DFT results

Within r2SCAN, Li3Ag2MnF8 (Cm) is found to have a max. atomic spin moment m_s of 3.760 Bohr magnetons.